Calculated properties

| formula | symmetry | system | method | remark | result |
|---|---|---|---|---|---|
| α-cristobalite SiO2(101) slab terminated by 2.4 Me3SiO and 2.4 OH groups per nm² of surface | - | O atom (in CH2O2; bonded to C, and to Si of the surface; accepting an H bond from O) of reacted HCOOH (turned into C2H5O2 (with CH3 from the slab, on Si)), areal coverage of 0.61 per square nanometer | r2SCAN ΔSCF on r2SCAN+rVV10 geometries | its lab check passed, but had no case like this; one of several forms of this termination; other products may be lower | O 1s core-electron binding energy (CEBE) from the adsorbate-free substrate's vacuum level on a scale anchored to one measured line 537.01 eV; ΔEB(O 1s) relative to the substrate line -0.26 eV; ΔBE_initial(O 1s) vs. substrate peak -0.04 eV; O 1s XPS shift due to final-state effects, measured from the substrate's own peak -0.22 eV |
| Sb substituting for Si at the metastable form of the coincidence interface of Si-terminated NiSi2(111) with O-terminated α-quartz SiO2(0001) | - | one solute atom per 0.88 nm², matched at 7:4 surface cells, rotated by 19.1°, SiO2 strained by 2.4% and 2.4% | r²SCAN | not checked against measurements; an idealized interface, with no sites tried inside the SiO2; the partner has distorted; the clean interface may be only metastable; the fracture surfaces are metastable; the conductor would break within itself first; the bare oxygen-rich face may have a lower form | free-surface segregation energy from a substitutional site in bulk NiSi2 (negative if bound), solute on the NiSi2 fracture surface -3.19 eV |
| amorphous SiCN:H with a hydrogen content of 39 at.% (simulation cell Si36N22C28H54) | - | reaction Si-CH3 + HF → Si-F + CH4 of one molecule with one Si-CH3 bond, mean of representative bonds, n = 3 | rev-vdW-DF2 on r2SCAN+rVV10 geometries | the same calculation in r2SCAN+rVV10 missed its lab check on reaction energies; the glass is a bond-switching model | E_products − E_reactants (free molecule and empty glass as reactants, byproduct removed to the gas phase) -1.54 eV |
| bcc Mo bicrystal with Re at its Σ3 (110) twist boundary | - | Γ = 1/0.84 atoms/nm² | GGA-PBEsol | only its sign in r2SCAN was checked against measurements | Rice-Wang change in work of separation per solute atom, solute at its most stable site on either fracture surface (negative if embrittling) 0.14 eV |
| Rh | Fm-3m | solute Ni on the (111) surface, unreconstructed, with the B step (close-packed, with a triangular microfacet), on the vicinal (332) surface with terraces 12.3 Å wide, one Ni per 8.0 Å of step, with Ni as an adatom on the terrace, in an hcp hollow | GGA-PBEsol | - | Δz above the unrelaxed top layer of the terrace 1.69 Å; d_min(Ni-Rh) 2.36 Å |
| divanadium nitride | P-31m | Ru_i | optB86b-vdW on r2SCAN geometries | not checked against measurements | Ru defect formation energy (reference: elemental bulk Ru) 4.71 eV |
| the gas-phase dissociative ionization e⁻ + Fe(CO)3(NH3) → Fe(CO)3⁺ + NH3 + 2 e⁻ | - | - | PBE0-D3(BJ)//ωB97X-D3(BJ) | not checked against measurements | thermochemical reaction threshold ΔE(0 K) 8.29 eV |
| clean Cu(111) surface | - | reaction [C5H4N]* + Hf(NEtMe)4 → NEtMe* + [C5H4N]Hf(NEtMe)3* (Hf(NEtMe)4 = tetrakis(ethylmethylamido)hafnium) at a full inhibitor layer of pyridine (bound by pyridine → C5H4N* + ½ H2; 4.7 per nm²), less one molecule per cell,, lateral cell area: 1.48 nm² | optB88-vdW//r2SCAN+rVV10 | not checked against measurements; a surface atom is drawn up, over an unknown barrier; from a constrained structure, not a true saddle | ETS − E(separated reactants) 1.44 eV; activation barrier from the adsorbed state 2.75 eV |
| fluorinated (10-10)-oriented wurtzite ZnO, fluorine areal density 11.9×10¹⁴ cm⁻² | - | ligand transfer F* + SiCl4 → Cl* + SiFCl3, which hands Cl to a top Zn atom (originally bonded to 4 F and 1 O; already with 1 Cl in place of as many F), lateral cell area of 1.34 nm² | rev-vdW-DF2//r2SCAN+rVV10 | not checked against measurements; the surface is metastable, as it has a lower form | adsorption energy of the reactant in the initial state, negative when bound -0.37 eV; energy of reaction between the separated reactants and the separated products -0.91 eV; energy of the adsorbed product state with respect to the separated reactants -1.25 eV; E_des of the gaseous product 0.35 eV |
| gas-phase reaction MoH2Cp2 → MoCp2 + H2 | - | - | PBE0-D3(BJ)//ωB97M-V | the same calculation in ωB97M-V missed its lab check on main-group barriers; a bond opens before this saddle, over an unknown barrier; the products need a change of spin | Eyring activation enthalpy at 298 K (single step) 151.0 kJ mol⁻¹ |
| amorphous Al2O3 with 7.2 OH per nm² | - | reaction O-H* + MoO2Cl2 → O-MoO2Cl* + HCl at a full inhibitor layer of chlorotrimethylsilane (bound by SiMe3Cl + H* → SiC3H9* + HCl; 2.7 per nm²), 1.11 nm² cell | r2SCAN+rVV10 | not checked against measurements; one patch of a glass that a learned potential made; the slab has a lower form | ETS − E(separated reactants) 0.13 eV; activation barrier from the adsorbed state 0.76 eV; reaction energy before product desorption, relative to the separated reactants -0.36 eV; E(separated products) − E(separated reactants) -0.24 eV |
| amorphous InGaZnO_x (In/Ga/Zn molar ratio 1/3/6) | - | O atom (of a hydroxyl; neighbours Ga at 1.93 Å (which has 5 O), Zn at 1.93 Å (4 O); H at 0.966 Å; 0.97 Å from the defect) at interstitial H (charge -1; as a hydroxyl; nearest metals Zn at 2.4 Å, Ga at 2.4 Å, Zn at 2.6 Å, Ga at 2.9 Å and Zn at 3.2 Å) | r2SCAN ΔSCF | a learned potential made the glass; it may ionize in a larger cell; metals trap two of the electrons, and in HSE06 such forms are almost never as stable as charge +1; without the cell's charged background, about 0.2 eV higher per unit of positive charge | O 1s core-level binding energy shift relative to the O average in the defect-free film 1.25 eV |